DFT results

Ge(111), with one H on each top Ge atom, etch step Br2(g) → Br (on a further Ge and a further Ge) + Br (on a further H), with the surface's Ge-Ge and Ge-H parted, which frees HBr (the first reaction of Br2 near the Ge-Ge back bond of (*Ge)GeBr3; once the site has reacted with 2 HBr), 1.25 nm² cell; r²SCAN+rVV10 (remark: not checked against measurements); adsorption energy before reaction (negative if bound): -0.44 eV; reaction energy (from the separated reactants to the product): 0.09 eV
α-cristobalite SiO2(101) with 4.9 single silanols per nm², reaction O-H* + B(OMe)3 → O-B(OMe)2* + MeOH (first ligand exchange), 1.63 nm² cell; HSE06-D3(BJ)//r²SCAN+rVV10 with a ωB97M-V cluster correction (remark: not checked against measurements); adsorption energy before reaction (negative if bound): -0.94 eV; reaction energy (from the separated reactants to the separated products): -0.44 eV; reaction energy (from the separated reactants to the adsorbed products, before desorption): -0.76 eV; desorption energy of the gaseous product: 0.32 eV
H-Si(100) surface (2×1, 1 H on each dimer atom), etch step (*Si)2(*SiH)Si• + HBr(g) → (*Si)2(*SiH)SiBr + H(g) (the dangling bond taking Br from HBr), 1.18 nm² surface cell; HSE06-D3(BJ)//r²SCAN+rVV10 (remark: not checked against measurements); adsorption energy before reaction (negative if bound): -0.31 eV; reaction energy (from the separated reactants to the separated products): 0.14 eV; reaction energy (from the separated reactants to the adsorbed products, before desorption): 0.17 eV; desorption energy of the gaseous product: -0.02 eV
beta-Si3N4 (0001) surface, 6.0 NH2/nm² + 6.0 NH/nm², reaction Co(CO)3(NO) → Co(CO)2(NO)* + CO (neutral ligand's displacement), 1.50 nm² surface cell; rev-vdW-DF2//r²SCAN+rVV10 (remark: not checked against measurements); adsorption energy before reaction (negative if bound): -0.33 eV; reaction energy (from the separated reactants to the separated products): 0.35 eV; reaction energy (from the separated reactants to the adsorbed products, before desorption): 0.15 eV; desorption energy of the gaseous product: 0.21 eV
fluorinated α-Al2O3(0001), with 10.2 F per nm², ligand transfer F* + GeCl4 → Cl* + GeFCl3, which hands Cl to a top Al atom (originally bonded to 2 O and 2 F), 1.37 nm² cell; RPBE//r²SCAN+rVV10 (remark: not checked against measurements; the starting site has a lower form); adsorption energy before reaction (negative if bound): 0.55 eV; reaction energy (from the separated reactants to the separated products): 0.35 eV; reaction energy (from the separated reactants to the adsorbed products, before desorption): 0.77 eV; desorption energy of the gaseous product: -0.42 eV
bare monoclinic HfO2(-111), reaction AlCl3 → AlCl2* + Cl* (dissociative adsorption), 1.31 nm² cell; r²SCAN+rVV10 (remark: not checked against measurements); adsorption energy before reaction (negative if bound): -3.64 eV; reaction energy (from the separated reactants to the product): -3.65 eV
otherwise adsorbate-free GaN(10-10) surface, reaction SiH2Cl2(g) + NH2* → NH(SiH2Cl)* + HCl(g) (exchange with a surface group; the two bonds swap partners) at a surface Ga atom, H on an adjacent N, 1.32 nm² surface cell; r²SCAN+rVV10 (remark: not checked against measurements); adsorption energy before reaction (negative if bound): -1.13 eV; reaction energy (from the separated reactants to the separated products): -0.43 eV; reaction energy (from the separated reactants to the adsorbed products, before desorption): -0.75 eV; desorption energy of the gaseous product: 0.32 eV
bare MgO(100), ligand transfer O* + TaF5 → O-TaF4* + F*, which hands F to a top Mg atom (originally bonded to 5 O), 1.41 nm² cell; rev-vdW-DF2//r²SCAN+rVV10 (remark: not checked against measurements); adsorption energy before reaction (negative if bound): -2.79 eV; reaction energy (from the separated reactants to the product): -0.35 eV